Simulation summary

[PBEsol+D3(BJ)] Cd3Br2Cl4 (space group P-1) (remark: doubtful: it includes the strain energy of another functional's geometry): energy of mixing from CdCl2 and CdBr2 in the R-3m structure = 2.318 meV/atom